DFT results

When C13H10CdFNO5 in P-1 is calculated with DFT-HSE06, the computed smallest direct band-gap energy Eg,dir is 4.35 eV and the bandgap calculated with spin–orbit coupling (SOC) is 4.33 eV.